First-principles data

Formula, System, Theory, Remark, F-F distance at the transition state (a bond that the reaction breaks) [Å], Lower bound on the transition state's imaginary frequency [cm-1]
"4H-SiC(000-1), with one F on each top C atom", "etch step F2(g) → F (near the surface, with no covalent bond to it) + F (on its neighbour Si), with the surface's C-Si parted (the first reaction of F2 near the C-Si back bond of (*Si)3CF), 0.98 nm² cell", r2SCAN+rVV10, on the hexagonally stacked one of this polytype's two terraces, 1.63, 358
dimer-reconstructed Si(100)-(2×1) surface with each dimer atom capped by one F, "etch step F2(g) → F (on a further Si and a further Si) + F (on a further Si), with the surface's Si-Si parted (the first reaction of F2 near the Si-Si back bond of (*Si)SiF3; once the site has reacted with 2 F2; Ge in place of one of the site's Si neighbours), 1.18 nm² cell", r2SCAN+rVV10, the saddle may be that of another motion, 1.40, 43
Si0.5Ge0.5(100)-(2×1) slab with every dimer atom bonded to a single F, "etch step F2(g) → F (on a further Ge) + F (on its neighbour Ge and a further Ge), with the surface's Ge-Ge parted (the first reaction of F2 near the Si-Ge back bond of (*Ge)2SiF2; once the site has reacted with 1 F2), at a site where one Ge atom starts bonded to Si at 2.37, Ge at 2.43, Ge at 2.44, Ge at 2.44 Å, 1.22 nm² cell", r2SCAN+rVV10, one random arrangement of the alloy, 1.42, 80